Calculated properties

The (010) face of In3Ga2As4Sb [Cm] (8.5 Å thick) was studied in r2SCAN meta-GGA, where its electron affinity equals 3.82 eV.
Within DFT (PBEsol), the (110) face of Fe2Al [I41/amd] (3.8 Å thick) is found to have a surface energy of 2.47 J/m².
Within HSE06 hybrid DFT, Ag2TeI4 [I4/m] is found to have a theoretical smallest direct gap of 2.506 eV.
The (110) face of Ba2Bi2S5 [C2/m] (9.7 Å thick) was studied in HISS+SOC, where its electron affinity equals 2.51 eV.
Within DFT (PBEsol), a slab model of the (110) surface of Ta3NbMn2 (roughly 9 Å in thickness, a {110} face of the cubic parent, outermost manganese substituted with cobalt) is found to have a work function of 4.42 eV.
Lanthanum-site barium (14-fold site) in La3Ir2 [R-3] (1/18 substitution) was studied in r2SCAN meta-GGA, where its substitution energy equals 1.00 eV.
The (110) face of MoRu3Al2 [P4/mmm] (4.2 Å thick) was studied in PET-OMAD-S (machine-learned potential), where its surface energy equals 2.45 J/m².
Within DFT-LDA, SrAg2Te2 [P-3m1] (remark: doubtful: it includes the strain energy of another functional's geometry) is found to have a formation energy of -0.65 eV per atom.
Within DD-RSH-CAM, a neutral strontium vacancy (22-fold site) in Sr2ScO3F [P4/nmm] (28-site supercell) is found to have a theoretical gap between filled and empty levels of 3.629 eV, a net spin moment of the cell of 2 μB and a largest spin moment on one atom of 0.885 μB.
Within r2SCAN meta-GGA, the (010) face of Al2Cu [P21/m] (8.4 Å thick) is found to have a surface energy of 1.07 J/m².
Within r2SCAN meta-GGA, the (110) face of Ag5Ga4 [I4/mmm] (7.0 Å thick) is found to have a surface energy of 0.51 J/m².
Within r2SCAN meta-GGA, sulfur-site chlorine (site 2 of 2) in a sheet of In4Se3S (1/4 substitution) is found to have a work function of 4.09 eV.
Cd5HgS3TeSe2 [Cm] was studied in Stillinger-Weber (force field), where its bulk modulus equals 55 GPa.
Within ωB97X, Ag2ZnSnS4 [I-4] is found to have a theoretical widest gap near the Fermi level of 6.157 eV and a theoretical gap between filled and empty levels of 6.157 eV.
Within rMS-RPBEl, Sr3Au2Al7 [R-3m] (remark: doubtful: it includes the strain energy of another functional's geometry) is found to have a formation energy of -0.40 eV per atom.
The (0001) surface of Nb4W3 [R-3m] (19.4 Å film) was studied in DFT (PBEsol), where its surface energy equals 3.43 J/m².